| compound | space group | system | functional | volume [Å³ per atom] |
|---|---|---|---|---|
| CaPdSi2Ge | No. 107 | - | r²SCAN+rVV10+SOC | 18 |
| Pd5InSb | P4/mmm | - | PBEsol | 17 |
| carbonyl sulphide (COS) | No. 160 | (10-10) plane strained biaxially by +1% | PET-OMat-S+D3(BJ) (machine-learned potential) | 22 |
| BaSr3Pt4Te4 | No. 12 | +1% strain applied along the [010] axis | HSE06 | 27 |